DFT results

When Ni₂CoAl₃ intermetallic (#123) (using the Pt₂CoAl₃ cell parameters) is calculated with MACE-MPA-0 (machine-learned potential), the second-order elastic constant C44 is 61.62 GPa, the Poisson's ratio (Voigt–Reuss–Hill average) is 0.258, the aggregate compressional wave velocity VP is 5.320 km s⁻¹, the aggregate shear-wave velocity VS is 3.039 km s⁻¹ and the θD from elastic constants is 421.7 K.

We ran HSE on CoNiAs (P4/nmm) and found that its density of electronic states g(E) within roughly 0.2 eV on either side of the Fermi level is 0.190 states/eV per atom.

We ran GGA-PBEsol on Hg₃ZnS₂Te₂ (#156) and found that its theoretical density is 7.247 g/cc, its mean nearest-neighbour distance is 2.535 Å, its cell parameter a is 4.298 Å and its ⟨dNN⟩ (Hg site, 4-fold coordination) is 2.671 Å.

When TiMo₇ intermetallic (#65) (biaxial ε∥ = -1%, (100) plane) is calculated with SevenNet-l3i5 (machine-learned potential), the atomic volume is 16 A^3/atom.